Calculated properties

| Compound | Symmetry | Functional | Result | measured |
|---|---|---|---|---|
| BiInS₂ | R3̄m, No. 166 | r²SCAN+rVV10 | density 6.30 g/cm³; energy above competing phases 166 meV/atom; cohesive energy 3.25 eV/atom; states at Fermi level 0.01 per eV per atom | - |
| Zr₃Al₃C₅ | P6₃/mmc, No. 194 | DFT-r2SCAN | density 5.13 g/cm³; energy above competing phases -3 meV/atom; cohesive energy 6.68 eV/atom; states at Fermi level 0.08 per eV per atom | density 5.02 g/cm³ (ceramic) |
| C49-TiSi₂ | - | DFT-PBEsol | density 4.14 g/cm³; energy above competing phases -103 meV/atom; states at Fermi level 0.26 per eV per atom | density 3.85 g/cm³ (C49, X-ray) |
| GeSiTe₃ | P1̄, No. 2 | r²SCAN+rVV10 | density 4.59 g/cm³; energy above competing phases 45 meV/atom; cohesive energy 3.31 eV/atom | - |
| Tl₂Te₃O₇ | P1̄, No. 2 | DFT-r2SCAN | density 6.77 g/cm³; energy above competing phases -1 meV/atom; cohesive energy 3.61 eV/atom | - |
| Al2GeTe | I-42d | DFT-r2SCAN | density 3.94 g/cm³; energy above competing phases -5 meV/atom; cohesive energy 3.60 eV/atom | - |
| Re₂N | P6₃/mmc, No. 194 | rev-vdW-DF2 | density 18.61 g/cm³; states at Fermi level 0.38 per eV per atom | - |
| NiAs-type TiS | - | r²SCAN+rVV10 | density 4.52 g/cm³; energy above competing phases 66 meV/atom; cohesive energy 5.63 eV/atom; states at Fermi level 0.69 per eV per atom | density 4.57 g/cm³ (x-ray) |
| LuZrSb | I4/mmm, No. 139 | DFT-r2SCAN | density 8.81 g/cm³; energy above competing phases 12 meV/atom; cohesive energy 5.03 eV/atom; states at Fermi level 0.89 per eV per atom | - |
| Pd₃Te₄ | C2/m, No. 12 | r²SCAN+rVV10 | density 8.47 g/cm³; energy above competing phases 11 meV/atom; cohesive energy 3.66 eV/atom; states at Fermi level 0.43 per eV per atom | - |
| Sn₅Te₆ | R3̄m, No. 166 | optB86b-vdW | density 6.41 g/cm³; energy above competing phases 14 meV/atom; states at Fermi level 0.57 per eV per atom | - |
| Y4SeS5 | C2/m | DFT-r2SCAN | density 3.75 g/cm³; energy above competing phases 86 meV/atom; cohesive energy 5.67 eV/atom | - |